A Ga atom (bonded to 4 O at 1.84 to 1.88 Å) in amorphous InGaZnO4 (cooled at 270 K/ps) (defect-free, quenched sample 4) was studied in LAK on r2SCAN geometries (remark: such values missed their lab check; a learned potential made the glass; the sign means little, as η is near 1), where its NQCC C_Q for Ga-71 equals 8.0 MHz.